First-principles data

Task: estimate the DFT-r2SCAN result for N interstitial at the Si-core Lomer dislocation in carborundum [F-43m, No. 216] (Burgers vector 1/2⟨110⟩, line along ⟨110⟩, glide plane (001), core structure: 5/7 ring, one defect per 12.3 Å of line) (remark: the crystal between the cell's cores is strongly sheared).
Answer: N nearest-neighbour distance at the dislocation core (q = 0) 1.37 Å, q_Löwdin(N) at the dislocation core, defect charge q = 0 -0.51 e, local magnetic moment of N at the dislocation core, charge state 0 (Hirshfeld partitioning) 0.49 μB, distance of the lowest-energy site from the dislocation core centre, charge state 0 0.7 Å and excess Voronoi volume of its most stable site in the clean dislocation core, for charge state 0 13.8 %